DFT results

r²SCAN+rVV10 predicts that Cs2(SH)Cl in P4/nmm, No. 129 has a 3p-projected electron count per Cl site in the occupied bands of 5.8 and an occupied Cl 3p band centre relative to the VBM of -1.56 eV.

DFT-r2SCAN gives Dy3Pd2Ga9 in Immm, No. 71 a 5d-projected electron count per Dy site in the occupied bands of 2.2, a band center ε_5d − EF of occupied Dy states of -3.06 eV, a 4d-projected electron count per Pd site in the occupied bands of 9.2, a band center ε_4d − EF of occupied Pd states of -3.95 eV, a 4s-projected electron count per Ga site in the occupied bands of 1.0 and a band center ε_4s − EF of occupied Ga states of -7.49 eV.